DFT results

| crystal | space group | theory | cell volume per atom [Å³ per atom] |
|---|---|---|---|
| SrIrGe3 | I4mm | r²SCAN | 20 |
| NbBe5 | P6/mmm | r²SCAN | 10 |
| YAg2 | P6/mmm | r²SCAN | 22 |
| NiPd | R-3m | r²SCAN | 13 |
| Rb2AgAuI6 | P21/c | r2SCAN+rVV10 | 39 |
| RhPtCu2Zn4 | I4/mmm | r²SCAN | 13 |
| Ba2Fe2O5 | Imma | r2SCAN+U | 15 |
| ScRuZn2 | Fm-3m | r²SCAN | 15 |